compound & case & theory & remark & free-surface segregation energy from an interstitial site in bulk Cu (negative if bound) (solute on the Mo fracture surface) [eV] \\
\hline
H at the coincidence interface of Cu(111) with Mo(110) & one solute atom per 1.11 nm², matched at 10:8 surface cells, rotated by 5.3°, Mo strained by 0.3% and -1.7% & r²SCAN & not checked against measurements; an idealized interface, with no sites tried inside the Mo; the conductor would break within itself first & -1.20 \\